DFT results

Calculations on a single Ti atom adsorbed on free-standing pentagonal PdS2 monolayer with hybrid DFT (HSE06) (remark: such sites, shapes and spins missed their lab check) yield a net spin magnetic moment (q = +1) of 1 Bohr magnetons, a distance from Ti to the nearest S atom, charge state q = +1 of 2.23 Å, a Bader charge on Ti (q = +1) of 1.62 e, a net spin magnetic moment (q = 0) of 0.0 Bohr magnetons, a distance from Ti to the nearest S atom, charge state q = 0 of 2.14 Å and a Bader charge on Ti (q = 0) of 1.76 e. Calculations on Mo_Hf point defect in suspended monolayer 1T-HfS2 with hybrid DFT (HSE06) (remark: such sites, shapes and spins missed their lab check) yield a net spin magnetic moment (q = +2) of 0.0 Bohr magnetons, a distance from Mo to the nearest S atom, charge state q = +2 of 2.25 Å, a Bader charge on Mo (q = +2) of 1.77 e, a net spin magnetic moment (q = +1) of 1 Bohr magnetons, a distance from Mo to the nearest S atom, charge state q = +1 of 2.21 Å and a Bader charge on Mo (q = +1) of 1.70 e.